When the band of the bend of OH bonded to Si (the higher in wavenumber of 2 such; one mode per cell) at the reacting site after the step O-HfCl3* + N2H4 → O-HfCl2(NHNH2)* + HCl (earlier: HfCl4 binds at O-H and loses Cl as HCl) on (101)-oriented alpha-cristobalite SiO2 with 4.9 Q3 Si-OH surface sites per nm² (1.6 nm² surface cell) is calculated with r²SCAN+rVV10 (remark: not checked against measurements; the product may have lower forms), the infrared intensity (per cell, field normal to the surface) is 0.3 km/mol.